Calculated properties

At the DFT-HSE06 level, the tin–cadmium complex (Sn_In–Cd_In) in zinc-blende indium phosphide (space group F-43m) shows a pairing energy ((Cd_In–Sn_In)[0] formed from Cd_In[-] + Sn_In[+], > 0 is attractive) of 0.31 eV.

At the DFT-r2SCAN level, the sulfur–nitrogen complex (S_O–N_O) in alpha-quartz silica (remark: the host may rearrange around N_O–S_O(+3); N_O–S_O(+3) may not be converged; S_O(+2) may not be converged; the host may rearrange around S_O(+2)) shows a pairing energy ((N_O–S_O)[3+] formed from N_O[+] + S_O[2+], > 0 is attractive) of 1.72 eV.

According to DFT-HSE06, the zirconium–germanium complex (Zr_Y–Ge_Y) in C-type yttrium oxide (remark: some electrons of Ge_Y(-3) may be the host's own) has a pairing energy (n-type limit, E_F = E_c, > 0 is attractive) of 0.26 eV.

According to DFT-HSE06, the niobium–gallium complex (Nb_Zr–Ga_Zr) in monoclinic zirconia (remark: the host may rearrange around Ga_Zr–Nb_Zr(+2); the host may rearrange around Ga_Zr(+1)) has a pairing energy ((Ga_Zr–Nb_Zr)[2+] formed from Ga_Zr[+] + Nb_Zr[+], > 0 is attractive) of 0.04 eV.

At the DFT-r2SCAN level, Cl on Se's site next to interstitial H in zinc-blende ZnSe (space group F-43m) shows a pairing energy ((Cl_Se–H_i)[0] formed from Cl_Se[+] + H_i[-], > 0 is attractive) of 1.05 eV.

According to DFT-HSE06, the tantalum–carbon complex (Ta_Hf–C_O) in monoclinic hafnium oxide (space group P21/c) (remark: C_O–Ta_Hf(+7) may not be converged; the host may rearrange around C_O(+6); C_O(+6) may not be converged) has a pairing energy ((C_O–Ta_Hf)[7+] formed from C_O[6+] + Ta_Hf[+], > 0 is attractive) of -1.99 eV.

According to DFT-HSE06, F on C's site next to N on C's site in 4H-SiC (space group P63mc) (remark: F_C–N_C(+4) may not be converged) has a pairing energy (p-type limit, E_F = E_v, > 0 is attractive) of -1.18 eV.

At the DFT-r2SCAN level, the magnesium–calcium complex (Mg_Al–Ca_Al) in corundum (alumina) shows a pairing energy ((Ca_Al–Mg_Al)[0] formed from Ca_Al[0] + Mg_Al[0], > 0 is attractive) of 0.46 eV, a pairing energy ((Ca_Al–Mg_Al)[-] formed from Ca_Al[0] + Mg_Al[-], > 0 is attractive) of 0.27 eV and a pairing energy ((Ca_Al–Mg_Al)[2-] formed from Ca_Al[-] + Mg_Al[-], > 0 is attractive) of -0.47 eV.